formula  space group  case  theory  remark  result
the gas-phase reaction Ge2H6 + NH3 → GeH3(NH2) + GeH4  -  -  transition-state theory on PBE0-D3(BJ)  not checked against measurements; the barrier from the reactants' complex may be much higher  log10 of the reaction frequency per molecule (s⁻¹) in 100 Pa of co-reactant at 200 °C -15.2; log10 of the reaction frequency per molecule (s⁻¹) in 100 Pa of co-reactant at 300 °C -11.9; log10 of the reaction frequency per molecule (s⁻¹) in 100 Pa of co-reactant at 400 °C -9.6
clean Cu(111) vs. amorphous SiO2 with 4.1 OH/nm²  -  initial uptake of tetrakis(tert-butoxo)hafnium after the inhibitor bis(dimethylamino)dimethylsilane (100 Pa; a layer with a one-molecule gap in each cell wherever it stays), gas-phase precursor at a pressure of 10 Pa  transition-state theory on optB88-vdW//r²SCAN+rVV10 (no better than guessing on published processes)  r2SCAN+rVV10 missed its lab check on sticking probabilities; first steps on ideal surfaces, not a film's selectivity; one patch of a glass that a learned potential made; the slab has a lower form; this approach missed its lab check on selectivity; uptake on SiO2 may be too high  log10 of the uptake selectivity for Cu(111) over SiO2 (ratio of rates) at 150 °C -0.5
C  P63/mmc  graphitic lattice, stretched along [2-1-10], otherwise stress-free  optB88-vdW  not checked against measurements  critical engineering strain ε_c at peak tensile stress 27.5 %
a free-standing (001) film of 6 cation layers cut from monoclinic (P21/c) Hf0.5Zr0.5O2  -  Hf and Zr in alternate planes, with 1 × (O replaced by 2 F) on each face per 27 Å² cell  r²SCAN+rVV10  not checked against measurements; the k-mesh can miss a band edge  E_EA from the bulk CB edge on the high-vacuum-level side of the film 3.40 eV; E_ea relative to the bulk conduction-band edge (face with the lower vacuum energy) 3.33 eV
clean (111) facet of Cu  -  reaction Hf(NMe2)4 → C8H23HfN4* + H* (by C-H scission; Hf(NMe2)4 = tetrakis(dimethylamido)hafnium) at a full inhibitor layer of benzotriazole (bound by benzotriazole → C6H4N3* + ½ H2; 4.7 per nm²), less one molecule per cell,, A = 1.48 nm² per cell  r²SCAN+rVV10  the inhibitors move aside, over an unknown barrier  transition-state Bader charge of the reacting Cu atom 0.04 e; transition-state Bader charge of the reacting C atom 0.58 e; transition-state Bader charge of the reacting H atom -0.19 e
amorphous Ga2O3 (a-Ga2O3)  -  Ga atom (with a share of the trapped electrons; neighbours O at 1.90, 1.94 and 1.99 Å; nearest metal Ga at 2.46 Å; 1.87 Å from the defect) at an O vacancy (charge 0; the missing O was bonded to 3 Ga; nearest metals Ga at 1.7 Å, Ga at 1.9 Å, Ga at 3.1 Å, Ga at 3.2 Å and Ga at 3.7 Å)  HSE06 on r²SCAN geometries  such values missed their lab check; a learned potential made the glass; includes a lasting rearrangement of the glass; the sign means little, as η is near 1  nuclear quadrupole coupling constant C_Q of ⁷¹Ga 27.9 MHz; quadrupolar asymmetry parameter η_Q 0.99
CCHCHCCCO_ads on iridium (211)  -  -  rev-vdW-DF2  -  shortest interfacial C–Ir bond, adsorbate C to surface Ir 1.98 Å; longest carbon-carbon bond length in the adsorbate 1.47 Å; longest C-H bond length in the adsorbate 1.10 Å; carbon–oxygen bond length in the adsorbate 1.19 Å
Si at a (11-23)[1-100] STGB in hcp Ru  -  solute coverage 1.21 atoms/nm²  RPBE  the same calculation in r2SCAN missed its lab check  solute segregation energy from its most stable site in bulk Ru to the most favourable segregation site (negative for exothermic segregation) -0.97 eV
monoclinic ZrO2  P21/c  Se on O's site, on the 4e site with 3 Zr + 1 O neighbours at a mean 2.21 Å, with the pure elements as reservoirs  hybrid DFT (HSE06)  not checked against measurements  defect formation energy with E_F halfway between the VBM and CBM 6.18 eV; most stable charge state with the Fermi level at midgap 0.00 e; formation energy at the VBM for charge state +4 -2.20 eV; formation energy at the VBM for charge state +2 1.35 eV; formation energy at the VBM for charge state 0 6.18 eV
methylated amorphous SiO2 with 2.8 × 10¹⁴ Si-CH3/cm² and 1.4 × 10¹⁴ OH/cm² (SiOCH model)  -  reaction O-H* + Ru(chd)(CO)3 → O-Ru(CO)3(chd·H)* (Ru(chd)(CO)3 = tricarbonyl(1,3-cyclohexadiene)ruthenium) at a full inhibitor layer of acetic acid (bound by AcOH + OH* → C2H3O2* + H2O; 0.7 per nm²), lateral cell area 1.45 nm², under 10 Pa of gas  transition-state theory on r²SCAN+rVV10  not checked against measurements; a higher saddle may lie on the way; an unconfirmed saddle; one patch of a glass that a learned potential made; the slab may have a lower form; with estimated vibrations  log10 of the prefactor of the reaction from the adsorbed state in s⁻¹ at 250 °C 11.5; log10[k(250 °C)/s⁻¹] for the adsorbed precursor state reacting -15.4
the gas-phase dissociative ionization e⁻ + Ga(O)H → GaH⁺ + O + 2 e⁻  -  -  PBE0-D3(BJ)//ωB97X-D3(BJ)  not checked against measurements  0 K thermochemical threshold energy 12.56 eV
interstitial O2 molecule in amorphous In-Ga-Zn oxide (In:Ga:Zn = 1:2:1)  -  at a site next to a void, relaxing in charge state 0 to triplet O2 with one O–Zn bond of 2.37 Å and the other O not bonded to any metal, Fermi level at the CBM, relative to O2 gas  DFT (r2SCAN)  a learned potential made the glass; not checked against measurements, and a related check on crystals missed; without dispersion; one site in one model; includes a lasting rearrangement of the glass  charged-state formation energy (q = 0) 0.83 eV; charged-state formation energy (q = -1) 0.17 eV; charged-state formation energy (q = -2) -0.22 eV